Simulation summary

Neutral antisite scandium on the aluminum sublattice in ScZnGaAl (Pmmm) (32-atom cell, chemical potentials of the pure elements) was studied in SG4, where its defect formation energy equals 0.62 eV.
Within DFT (PBEsol), the neutral indium vacancy in ZnBiInS<sub>4</sub> (Imma) (28-atom cell, chemical potentials of the pure elements) is found to have a defect formation energy of 3.93 eV.
The neutral arsenic vacancy (next to 4 Pd, 2 Ti and 2 Zr) in HfZrTiPd<sub>4</sub>As<sub>4</sub> (P1) (33-atom cell, chemical potentials of the pure elements) was studied in DFT (r2SCAN), where its defect formation energy equals 3.06 eV.
Neutral antisite indium on the hafnium sublattice in HfPt<sub>4</sub>In (P2<sub>1</sub>/m) (24-atom cell, chemical potentials of the pure elements) was studied in SOGGA11 (remark: doubtful: it includes the strain energy of another functional's geometry), where its defect formation energy equals 2.94 eV.
A neutral sulfur interstitial in PtTiNb<sub>2</sub>S<sub>8</sub> (P3m1) (36-atom cell, chemical potentials of the pure elements) was studied in DFT (r2SCAN) (remark: doubtful: it includes the strain energy of another functional's geometry), where its defect formation energy equals 1.88 eV.
Within DFT (r2SCAN), neutral antisite palladium on the scandium sublattice in Mg<sub>2</sub>Sc<sub>3</sub>Pd<sub>3</sub> (P6<sub>3</sub>/mcm) (32-atom cell, chemical potentials of the pure elements) is found to have a defect formation energy of 0.44 eV.
Within DFT (r2SCAN), the neutral rhodium vacancy in YRhAl<sub>5</sub> (P4/mmm) (56-atom cell, chemical potentials of the pure elements) (remark: doubtful) is found to have a defect formation energy of 4.17 eV.
A neutral platinum interstitial in Pt<sub>5</sub>AlSn (P4/mmm) (28-atom cell, chemical potentials of the pure elements) was studied in r²SCAN+SOC (remark: doubtful: it includes the strain energy of another functional's geometry), where its defect formation energy equals 0.29 eV.
A neutral Al vacancy (site 3 of 6) in RuCu3Al6 (P3m1) (30-atom cell, from the pure elements) was studied in DFT (r2SCAN), where its defect formation energy equals 3.02 eV.
A neutral Al-on-Ga antisite in GaAl7P8 (P3m1) (64-atom cell, from the pure elements) was studied in MACE-MPA-0+D3(BJ) (machine-learned potential), where its defect formation energy equals -0.33 eV.
Neutral antisite aluminum on the cobalt sublattice in CoAl<sub>3</sub> (Cmcm) (24-atom supercell, Al-rich conditions) was studied in hybrid DFT (HSE06) (remark: doubtful: it includes the strain energy of another functional's geometry), where its defect formation energy equals 1.04 eV.
Within r²SCAN+SOC, the neutral hafnium vacancy in HfZr<sub>3</sub>NbN<sub>5</sub> (I4mm) (50-atom cell, chemical potentials of the pure elements) (remark: doubtful: it includes the strain energy of another functional's geometry) is found to have a defect formation energy of 1.90 eV.
Within DFT (r2SCAN), the neutral gold vacancy in Y<sub>4</sub>Rh<sub>3</sub>Au (P4/mmm) (32-atom cell, chemical potentials of the pure elements) is found to have a defect formation energy of 1.93 eV.
A neutral Sc vacancy (site 2 of 2) in Sc4In3N7 (Immm) (28-atom cell, from the pure elements) was studied in PET-OMat-S (machine-learned potential), where its defect formation energy equals 8.48 eV.
Within DFT (PBEsol), a neutral Sn vacancy in Zr2Sn (I4/mmm) (27-atom cell, Sn-rich) is found to have a defect formation energy of 3.00 eV.
Within DFT (PBEsol), the neutral indium vacancy (next to 12 Cu and 4 In) in Cu<sub>8</sub>In<sub>3</sub>Sn (Cm) (36-atom cell, chemical potentials of the pure elements) is found to have a defect formation energy of 0.73 eV.